Calculated properties

Within r2SCAN, an O atom (bonded to 4 In at 2.11 to 2.32 Å) in amorphous In-Ga-Zn-O (In:Ga:Zn = 2:3:1) (quenched, defect-free, sample ID 5) (remark: such values missed their lab check; a learned potential made the glass) is found to have a ¹⁷O quadrupole coupling C_Q (eQV_zz/h) of 4.42 MHz and a quadrupolar asymmetry parameter ηQ of 0.29.
An O atom (bonded to 1 Ga and 3 Zn; 3.86 Å from the defect) at interstitial H (charge -1; as a hydroxyl; nearest metals Zn at 2.3 Å, Zn at 2.3 Å, Zn at 2.4 Å, Zn at 2.4 Å and Zn at 2.5 Å) in amorphous Ga-Zn-O with Ga:Zn = 1:5 was studied in r2SCAN (remark: such values missed their lab check; a learned potential made the glass; it may ionize in a larger cell; metals trap two of the electrons, and in HSE06 such forms are almost never as stable as charge +1; includes a lasting rearrangement of the glass), where its ¹⁷O quadrupole coupling C_Q (eQV_zz/h) equals -2.84 MHz and its quadrupolar asymmetry parameter ηQ equals 0.34.
An O atom (bonded to 3 In and 1 Ga at 1.99 to 2.16 Å) in amorphous In-Ga-O with In:Ga = 1:2 (quenched, defect-free, sample ID 6) was studied in r2SCAN (remark: such values missed their lab check; a learned potential made the glass), where its ¹⁷O quadrupole coupling C_Q (eQV_zz/h) equals 2.74 MHz and its quadrupolar asymmetry parameter ηQ equals 0.60.
Within r2SCAN, an O atom (bonded to 3 Ga; 3.07 Å from the defect) at interstitial H (charge -1; as a hydroxyl; nearest metals Ga at 2.4 Å, Ga at 2.6 Å, Ga at 2.7 Å, Ga at 2.7 Å and Ga at 2.8 Å) in amorphous In-Ga-O with In:Ga = 1:5 (remark: such values missed their lab check; a learned potential made the glass; metals trap two of the electrons, and in HSE06 such forms are almost never as stable as charge +1) is found to have a ¹⁷O quadrupole coupling C_Q (eQV_zz/h) of 5.02 MHz and a quadrupolar asymmetry parameter ηQ of 0.22.
An O atom (bonded to 2 In and 1 Ga at 1.86 to 2.19 Å) in amorphous In-Ga-O with In:Ga = 3:1 (quenched, defect-free, sample ID 5) was studied in r2SCAN (remark: such values missed their lab check; a learned potential made the glass), where its ¹⁷O quadrupole coupling C_Q (eQV_zz/h) equals 3.94 MHz and its quadrupolar asymmetry parameter ηQ equals 0.75.
An O atom (bonded to 1 In and 2 Zn; to 2 In and 2 Zn without the defect; 3.12 Å from the defect) at an O vacancy holding one H (charge +1; as H on metal; the missing O was bonded to 1 In and 2 Zn; nearest metals Zn at 1.8 Å, Zn at 1.9 Å, In at 2.4 Å, In at 3.4 Å and Zn at 3.5 Å) in amorphous In-Zn-O with In:Zn = 1:1 was studied in HSE06 on r²SCAN geometries (remark: such values missed their lab check; a learned potential made the glass), where its ¹⁷O quadrupole coupling C_Q (eQV_zz/h) equals 4.79 MHz.
Within r2SCAN, an O atom (bonded to 2 Ga and 2 Zn; 2.74 Å from the defect) at an O vacancy holding one H (charge +1; as H on metal; the missing O was bonded to 2 Ga and 1 Zn; nearest metals Ga at 1.7 Å, Zn at 2.0 Å, Ga at 2.5 Å, Zn at 2.9 Å and Ga at 3.1 Å) in amorphous Ga-Zn-O with Ga:Zn = 2:1 (remark: such values missed their lab check; a learned potential made the glass; includes a lasting rearrangement of the glass) is found to have a ¹⁷O quadrupole coupling C_Q (eQV_zz/h) of -4.07 MHz and a quadrupolar asymmetry parameter ηQ of 0.39.
Within LAK on r²SCAN geometries, an O atom (bonded to 2 In and 2 Zn; 3.80 Å from the defect) at an O vacancy holding one H (charge -1; as H on metal; the missing O was bonded to 1 In and 3 Zn; nearest metals Zn at 1.9 Å, Zn at 2.0 Å, Zn at 2.1 Å, In at 2.2 Å and Zn at 3.1 Å) in amorphous In-Zn-O with In:Zn = 1:3 (remark: such values missed their lab check; a learned potential made the glass; it may ionize in a larger cell; metals trap two of the electrons, and in HSE06 such forms are almost never as stable as charge +1) is found to have a ¹⁷O quadrupole coupling C_Q (eQV_zz/h) of 3.30 MHz.
Within r2SCAN, an O atom (bonded to 2 In and 1 Ga; to 1 In, 1 Ga and 1 Zn without the defect; 3.29 Å from the defect) at an O vacancy (charge +2; the missing O was bonded to 1 In, 1 Ga and 1 Zn; nearest metals In at 2.3 Å, Zn at 2.7 Å, Zn at 2.7 Å, Ga at 3.2 Å and Ga at 3.4 Å) in amorphous In-Ga-Zn-O (In:Ga:Zn = 4:2:3) (remark: such values missed their lab check; a learned potential made the glass; includes a lasting rearrangement of the glass) is found to have a ¹⁷O quadrupole coupling C_Q (eQV_zz/h) of 5.42 MHz and a quadrupolar asymmetry parameter ηQ of 0.50.
Within HSE06 on r²SCAN geometries, an O atom (bonded to 3 In and 1 Zn; 2.71 Å from the defect) at an O vacancy holding one H (charge -1; as H on metal; the missing O was bonded to 2 In and 2 Zn; nearest metals Zn at 1.5 Å, In at 1.7 Å, Zn at 2.1 Å, In at 2.5 Å and In at 3.5 Å) in amorphous In-Ga-Zn-O (In:Ga:Zn = 2:1:3) (remark: such values missed their lab check; a learned potential made the glass; it may ionize in a larger cell; metals trap two of the electrons, and in HSE06 such forms are almost never as stable as charge +1) is found to have a ¹⁷O quadrupole coupling C_Q (eQV_zz/h) of 0.52 MHz.
An O atom (bonded to 3 Ga at 1.81 to 1.94 Å) in amorphous In-Ga-Zn-O (In:Ga:Zn = 1:4:1) (quenched, defect-free, sample ID 4) was studied in HSE06 on r²SCAN geometries (remark: such values missed their lab check; a learned potential made the glass), where its ¹⁷O quadrupole coupling C_Q (eQV_zz/h) equals 6.76 MHz.
Within r2SCAN, an O atom (bonded to 2 In and 2 Zn; 3.31 Å from the defect) at an O vacancy (charge 0; the missing O was bonded to 2 In and 2 Zn; nearest metals In at 1.6 Å, Zn at 1.9 Å, In at 2.2 Å, Zn at 2.7 Å and In at 3.8 Å) in amorphous In-Zn oxide (In:Zn = 5:1) (remark: such values missed their lab check; a learned potential made the glass; it may ionize in a larger cell) is found to have a ¹⁷O quadrupole coupling C_Q (eQV_zz/h) of 1.23 MHz and a quadrupolar asymmetry parameter ηQ of 0.84.
An O atom (bonded to 2 Ga and 1 Zn; 3.85 Å from the defect) at an O vacancy with one H 2.9 Å away (charge -1; as H on metal; the missing O was bonded to 1 In, 1 Ga and 2 Zn; the metals nearest to the vacant site are Ga at 1.7 Å, In at 1.9 Å, Zn at 2.2 Å, Zn at 2.3 Å and In at 3.6 Å) in amorphous In-Ga-Zn-O (In:Ga:Zn = 3:2:1) was studied in r2SCAN (remark: such values missed their lab check; a learned potential made the glass; it may ionize in a larger cell; metals trap two of the electrons, and in HSE06 such forms are almost never as stable as charge +1), where its ¹⁷O quadrupole coupling C_Q (eQV_zz/h) equals 5.77 MHz and its quadrupolar asymmetry parameter ηQ equals 0.65.
An O atom (bonded to 2 In and 2 Zn; 3.79 Å from the defect) at interstitial H (charge -1; as a hydroxyl; nearest metals In at 2.6 Å, Zn at 2.6 Å, Zn at 2.6 Å, In at 2.7 Å and In at 2.8 Å) in amorphous In-Ga-Zn-O (In:Ga:Zn = 2:1:2) was studied in LAK on r²SCAN geometries (remark: such values missed their lab check; a learned potential made the glass; it may ionize in a larger cell; metals trap two of the electrons, and in HSE06 such forms are almost never as stable as charge +1), where its ¹⁷O quadrupole coupling C_Q (eQV_zz/h) equals 1.79 MHz.
Within HSE06 on r²SCAN geometries, an O atom (bonded to 1 Ga and 3 Zn at 1.88 to 2.15 Å) (the higher in coupling of 2 such) in amorphous Ga-Zn oxide (Ga:Zn = 1:2) (defect-free, quenched sample 3) (remark: such values missed their lab check; a learned potential made the glass) is found to have a ¹⁷O quadrupole coupling C_Q (eQV_zz/h) of -2.25 MHz.
An O atom (bonded to 3 In and 1 Zn; 2.70 Å from the defect) at an O vacancy holding one H (charge -1; as H on metal; the missing O was bonded to 2 Ga and 1 Zn; nearest metals Ga at 1.5 Å, Ga at 1.5 Å, Zn at 2.0 Å, Zn at 3.8 Å and In at 3.8 Å) in amorphous InGaZnO4 (a-InGaZnO4) was studied in HSE06 on r²SCAN geometries (remark: such values missed their lab check; a learned potential made the glass; metals trap two of the electrons, and in HSE06 such forms are almost never as stable as charge +1), where its ¹⁷O quadrupole coupling C_Q (eQV_zz/h) equals -2.49 MHz.
Within LAK on r²SCAN geometries, an O atom (bonded to 2 Ga and 1 Zn; 2.39 Å from the defect) at an O vacancy (charge +2; the missing O was bonded to 2 Ga and 1 Zn; nearest metals Zn at 2.1 Å, Ga at 2.4 Å, Ga at 2.6 Å, Ga at 2.9 Å and Ga at 3.2 Å) in amorphous Ga-Zn-O with Ga:Zn = 5:1 (remark: such values missed their lab check; a learned potential made the glass) is found to have a ¹⁷O quadrupole coupling C_Q (eQV_zz/h) of 6.47 MHz.
Within HSE06 on r²SCAN geometries, an O atom (bonded to 1 In and 2 Zn at 1.84 to 2.13 Å) in amorphous In-Ga-Zn-O (In:Ga:Zn = 1:1:4) (quenched, defect-free, sample ID 5) (remark: such values missed their lab check; a learned potential made the glass) is found to have a ¹⁷O quadrupole coupling C_Q (eQV_zz/h) of 5.65 MHz.
An O atom (bonded to 3 In and 1 Zn at 2.01 to 2.24 Å) in amorphous In-Ga-Zn-O (In:Ga:Zn = 5:1:3) (quenched, defect-free, sample ID 6) was studied in HSE06 on r²SCAN geometries (remark: such values missed their lab check; a learned potential made the glass), where its ¹⁷O quadrupole coupling C_Q (eQV_zz/h) equals -2.47 MHz.
An O atom (bonded to 3 In and 1 Zn at 1.93 to 2.55 Å) in amorphous In-Zn-O with In:Zn = 2:1 (quenched, defect-free, sample ID 3) was studied in HSE06 on r²SCAN geometries (remark: such values missed their lab check; a learned potential made the glass), where its ¹⁷O quadrupole coupling C_Q (eQV_zz/h) equals 3.26 MHz.
Within HSE06 on r²SCAN geometries, an O atom (bonded to 3 In at 2.03 to 2.17 Å) in amorphous In2O3 (defect-free, quenched sample 7) (remark: such values missed their lab check; a learned potential made the glass; the sign means little, as η is near 1) is found to have a ¹⁷O quadrupole coupling C_Q (eQV_zz/h) of -3.50 MHz.
Within r2SCAN, an O atom (bonded to 1 In and 3 Zn; 2.96 Å from the defect) (the lower in coupling of 2 such) at an O vacancy (charge +2; the missing O was bonded to 2 In and 2 Zn; nearest metals Zn at 2.3 Å, Zn at 2.4 Å, In at 2.4 Å, In at 2.7 Å and Zn at 2.9 Å) in amorphous In-Zn-O with In:Zn = 1:5 (remark: such values missed their lab check; a learned potential made the glass) is found to have a ¹⁷O quadrupole coupling C_Q (eQV_zz/h) of -3.69 MHz and a quadrupolar asymmetry parameter ηQ of 0.43.
Within r2SCAN, an O atom (bonded to 1 In and 2 Ga; 3.71 Å from the defect) at an O vacancy holding one H (charge -1; as H on metal; the missing O was bonded to 1 In, 1 Ga and 1 Zn; nearest metals In at 1.6 Å, Zn at 1.9 Å, Ga at 2.1 Å, Ga at 3.1 Å and Ga at 3.3 Å) in amorphous In-Ga-Zn-O (In:Ga:Zn = 1:2:1) (remark: such values missed their lab check; a learned potential made the glass; it may ionize in a larger cell; metals trap two of the electrons, and in HSE06 such forms are almost never as stable as charge +1; includes a lasting rearrangement of the glass) is found to have a ¹⁷O quadrupole coupling C_Q (eQV_zz/h) of -3.10 MHz and a quadrupolar asymmetry parameter ηQ of 0.67.
An O atom (bonded to 2 In and 2 Zn; 3.21 Å from the defect) at interstitial H (charge -1; as H on metal; nearest metals Zn at 1.7 Å, Zn at 1.8 Å, In at 2.9 Å, Zn at 3.0 Å and Zn at 3.2 Å) in amorphous In-Zn-O with In:Zn = 1:2 was studied in LAK on r²SCAN geometries (remark: such values missed their lab check; a learned potential made the glass; usually not the lowest form at this charge), where its ¹⁷O quadrupole coupling C_Q (eQV_zz/h) equals 1.14 MHz.